Computed values

compound, space group, method, remark, result
Ac6NiI10, P-1, r2SCAN+rVV10, -, cell volume per atom 45.3 Å³/atom
D019 Mn3Sn, -, r²SCAN, -, weighted surface energy γ̄ (Wulff shape) 1.09 J/m^2; Wulff area ratio A_{hkl}/A_total for the dominant form 40 %; degree of flatness of the equilibrium particle shape 1; equilibrium crystal shape (ECS) elongation 1.05; Wulff crystal sphericity 0.92; formation energy E_f of 5 nm NPs 0.107 eV atom⁻¹
rhombohedral Mg6B14O26(SO4), R3, r²SCAN, -, cell volume per atom 9.0 Å³/atom
orthorhombic Cd2Sb2O7, Imma, r2SCAN+rVV10, -, net magnetic moment μ 0.00 Bohr magnetons per atom
orthorhombic Ba9As2Se6 (110) surface, Cmcm, r²SCAN, may be polar, surface formation energy 0.59 J/m^2
orthorhombic TaNiTe2, Pmna, r²SCAN, -, Wulff area ratio A_{hkl}/A_total for the dominant form 86 %; equilibrium crystal shape (ECS) elongation 1.18
orthorhombic AcSBr, Pbca, r2SCAN+rVV10, -, calculated density 5.84 g/cc; energy above the convex hull of competing phases 2 meV per atom; cohesive energy (E_coh) 5.29 eV atom⁻¹
ZnAlPS, Pmn21, r²SCAN, -, G-modulus 43 GPa; Young's modulus 109 GPa